DFT results

compound & space group & system & method & bond distance r_In–Sb (bond with the largest elongation, ε_tensile = 0%) [Å] & bond distance r_In–Sb (bond with the largest elongation, ε_tensile = 1%) [Å] & bond distance r_In–Sb (bond with the largest elongation, ε_tensile = 2.5%) [Å] & bond distance r_In–Sb (bond with the largest elongation, ε_tensile = 5%) [Å] & bond distance r_In–Sb (bond with the largest elongation, ε_tensile = 7.5%) [Å] & bond distance r_In–Sb (bond with the largest elongation, ε_tensile = 10%) [Å] \\
\hline
indium antimonide (InSb) & F-43m, No. 216 & in tension along [110], other stresses relaxed & r²SCAN & 2.840 & 2.848 & 2.861 & 2.883 & 2.909 & 2.935 \\